First-principles data

Formula  System  Method  Remark  Result
tetragonal P42/nmc Hf0.5Zr0.5O2 with Sm substituting 18.8% of the cation sites and charge-compensating vacancies on 4.69% of the O sites  unstressed, disorder represented by a single Hf13Zr13Sm6O61 quasirandom cell  r2SCAN+rVV10  this method missed its lab check; the polar phase is strongly distorted; a more distorted form of the stress-free polar phase is lower; the tetragonal cell is distorted, and is tetragonal only on average; nearer to cubic than to tetragonal  energy relative to the polar orthorhombic Pca2_1 phase -94.0 meV per formula unit
bare Ru(0001)  HfCl4 adsorbed on a full inhibitor layer of bis(dimethylamino)dimethylsilane (bound by SiMe2(NMe2)2 → SiC6H17N2* + ½ H2; 1.9 per nm²), less one molecule per cell,, 1.57 nm² cell, gas at 10 Pa  transition-state theory on rev-vdW-DF2//r2SCAN+rVV10  not checked against measurements; with estimated vibrations  log10(θ) at adsorption-desorption equilibrium for the intact molecule, 250 °C, reactions ignored 0.0
Sb substituting for one Ir atom at a depth of 4.4 Å in Ir(111)  -  rev-vdW-DF2  this method missed its lab check on pure metals  energy change on replacing one iridium atom with antimony drawn from gaseous SbH3 less 3/2 H2, the removed atom going to solid iridium -0.12 eV
amorphous In-Ga-Zn oxide (In:Ga:Zn = 4:2:3)  In atom (bonded to 6 O; 2.50 Å from the defect) at interstitial H (charge -1; as a hydroxyl; nearest metals In at 2.4 Å, In at 2.5 Å, Ga at 2.9 Å, Ga at 2.9 Å and In at 3.1 Å)  r²SCAN  not checked against measurements; a learned potential made the glass; it may ionize in a larger cell; metals trap two of the electrons, and in HSE06 such forms are almost never as stable as charge +1; includes a lasting rearrangement of the glass; without the cell's charged background, about 0.2 eV higher per unit of positive charge; with the core hole its sign may differ  initial-state indium 1s core-electron binding energy minus its mean value in the film without defects -0.15 eV; defect-induced initial-state shift in the In 1s binding energy of the same atom 0.13 eV